Calculations on Ta$_{4}$C$_{2}$PS [P$\bar{6}$m2] with DFT (r2SCAN) yield a 400–700 nm absorption cross section per volume of a sphere in water in the small-particle limit of 19 μm²/μm³ and a 700–1350 nm absorption cross section per volume of a sphere in water in the small-particle limit of 3.8 μm²/μm³.
With DFT (r2SCAN), we obtain for Sc2PdIn [P4/mmm] a 400–700 nm absorption cross section per volume of a sphere in water in the small-particle limit of 20 μm²/μm³ and a 700–1350 nm absorption cross section per volume of a sphere in water in the small-particle limit of 7.3 μm²/μm³.
Calculations on CaMg$_{2}$Zn$_{2}$Ga$_{2}$ [R$\bar{3}$m] with DFT (r2SCAN) yield a 400–700 nm absorption cross section per volume of a sphere in water in the small-particle limit of 12 μm²/μm³ and a 700–1350 nm absorption cross section per volume of a sphere in water in the small-particle limit of 3.8 μm²/μm³.
With DFT (r2SCAN), we obtain for Zr$_{3}$Ir$_{2}$AuAl$_{3}$ [P$\bar{6}$2m] a 400–700 nm absorption cross section per volume of a sphere in water in the small-particle limit of 13 μm²/μm³ and a 700–1350 nm absorption cross section per volume of a sphere in water in the small-particle limit of 3.8 μm²/μm³.
With DFT (r2SCAN), we obtain for Ca$_{3}$CuAu [C2/m] a 400–700 nm absorption cross section per volume of a sphere in water in the small-particle limit of 53 μm²/μm³ and a 700–1350 nm absorption cross section per volume of a sphere in water in the small-particle limit of 5.1 μm²/μm³.
With DFT (r2SCAN), we obtain for Ir$_{2}$Ga [Cmc2$_{1}$] a 400–700 nm absorption cross section per volume of a sphere in water in the small-particle limit of 11 μm²/μm³ and a 700–1350 nm absorption cross section per volume of a sphere in water in the small-particle limit of 3.4 μm²/μm³.
With r2SCAN+rVV10, we obtain for BaRhSb$_{2}$ [Cmcm] a 400–700 nm absorption cross section per volume of a sphere in water in the small-particle limit of 21 μm²/μm³ and a 700–1350 nm absorption cross section per volume of a sphere in water in the small-particle limit of 9.3 μm²/μm³.
With DFT (r2SCAN), we obtain for SrPdAgIn [R3m] a 400–700 nm absorption cross section per volume of a sphere in water in the small-particle limit of 40 μm²/μm³ and a 700–1350 nm absorption cross section per volume of a sphere in water in the small-particle limit of 6.1 μm²/μm³.